crystal	symmetry	method	directionally averaged Drude plasma energy [eV]
YZrSn	I4/mmm	r²SCAN, from the Fermi surface	2.81
1T-RhTe2	P-3m1	r²SCAN+D4, from the Fermi surface	5.30
TaNi4Al3	R-3m	r²SCAN, from the Fermi surface	3.60
TiTa3B4	Pmm2	r²SCAN, from the Fermi surface	3.97